Simulation summary

HISS gives C$_{16}$H$_{11}$ClO (P1) (+2.25% strain along [010], no Poisson relaxation) a calculated minimum vertical band gap of 3.415 eV and a direction-averaged hole mass m$_h$ (harmonic mean) of 2.887 m0. EV93 predicts that Cs$_2$SnBrCl$_3$I$_2$ (Amm2) has an electron band mass of 0.54 m0.